Simulation summary

BL WSe2 by r2SCAN+rVV10 (remark: this method failed a lab check: work of separation) → work of separation 0.354 J/m²
In (101) (I4/mmm) deposited on DyH2 (110) (Fm-3m), lattice match 4 by r2SCAN+rVV10 → work of separation 1.42 J/m², shortest distance across 3.16 Å, contact potential 2.22 eV
ZnTe (110) (F-43m)/SrZnO2 (001) (Pnma) interface, lattice match 2 by r2SCAN+rVV10 with HSE06 band edges → valence offset (film less substrate) 2.34 eV, conduction offset (film less substrate) 0.520 eV
InGaSb (43.75% In)/InAlSb (37.5% In) heterojunction on a (110) In0.375Al0.625Sb substrate by HSE06 + SOC → electron barrier from the first layer into the second 0.734 eV, hole barrier from the first layer into the second 0.275 eV, calculated first layer's gap 0.216 eV, calculated second layer's gap 1.23 eV
Gd2O3 (110) (Ia-3)/CsN3 (112) (I4/mcm) interface by r2SCAN+rVV10 with HSE06 band edges (remark: 4f levels left out) → valence offset (film less substrate) 0.196 eV, conduction offset (film less substrate) 0.185 eV
AuSn (0001) (P63/mmc)/BaF2 (111) (Fm-3m) interface by r2SCAN+rVV10 with HSE06 band edges (remark: this method failed a lab check: a barrier's change between two metals on one substrate) → electron barrier 3.22 eV, hole barrier 5.61 eV
Im-3m Nb(110) on R-3m Ba3P2O8(0001) by r2SCAN+rVV10 → shortest distance across 2.07 Å, interface dipole 3.50 eV
CdCN2 (01-12) (R-3m)/Ag4SiO4 (111) (P42/n) interface by r2SCAN+rVV10 with HSE06 band edges → valence offset (film less substrate) 0.568 eV, conduction offset (film less substrate) 2.37 eV
I4/mmm In(001) on Pnnm Pd2B(010) by r2SCAN+rVV10 → work of separation 2.06 J/m², shortest distance across 2.62 Å, contact potential -0.460 eV
zinc-blende GaP (space group F-43m) by hybrid DFT (HSE06) → least vertical distance from the electrons' band to the next, near its edge, in HSE06, up to 5 eV 0.29 eV
TiO2 (110) (P42/mnm) deposited on HfSiO4 (100) (I41/amd) by r2SCAN+rVV10 → work of separation 0.767 J/m², shortest distance across 2.08 Å, interface dipole 0.484 eV
Ta (110) (Im-3m) deposited on ZnAl2Se4 (100) (I-4) by r2SCAN+rVV10 → shortest distance across 2.53 Å, interface dipole -0.824 eV
Fm-3m TiN(100) on Pnma MoO3(100) by r2SCAN+rVV10 (remark: this method failed a lab check: work of separation) → work of separation 1.42 J/m²
MgCN2 (01-12) (R-3m) deposited on AgLaOS (001) (P4/nmm), lattice match 2 by r2SCAN+rVV10 → shortest distance across 2.24 Å, interface dipole -0.00206 eV
Ta2N (10-10) (P-31m) deposited on Co (110) (Fm-3m) by r2SCAN+rVV10 → work of separation 3.99 J/m², shortest distance across 1.93 Å, contact potential -0.325 eV
Zn (0001) bonded to rutile-structured SiO2 (110) by r2SCAN+rVV10 → spacing 2.57 Å
NaI (110) (Fm-3m)/CuInS2 (110) (I-42d) interface by r2SCAN+rVV10 with HSE06 band edges → valence offset (film less substrate) -1.36 eV, conduction offset (film less substrate) 1.92 eV
LaOCl/BiTeBr heterobilayer by r2SCAN+rVV10 → binding energy 9.47 meV/Å², spacing 3.33 Å, interface dipole -0.0222 eV
Au (100) (Fm-3m) deposited on Cu3TaTe4 (110) (P-43m), lattice match 4 by r2SCAN+rVV10 → shortest distance across 2.54 Å, interface dipole 0.978 eV
FeAlSi (space group I4mm) by DFT (r2SCAN) → energy of formation -0.23 eV/atom
Au (100) (Fm-3m) deposited on Ba3In2O6 (001) (I4/mmm) by r2SCAN+rVV10 → shortest distance across 2.47 Å, interface dipole 2.22 eV
Au(111) on LaScO3(100) (orthorhombic perovskite structure) by r2SCAN+rVV10 with HSE06 band edges → electron barrier 3.10 eV
Cmcm NaAlF4(010) on R-3m YOF(01-12) by r2SCAN+rVV10 → work of separation 0.296 J/m², shortest distance across 2.44 Å, interface dipole -0.155 eV
Pt2Si (112) (I4/mmm) deposited on BaSrTi2O6 (100) (I4mm) [perovskite (110)] by r2SCAN+rVV10 (remark: this method failed a lab check: work of separation) → work of separation 1.07 J/m²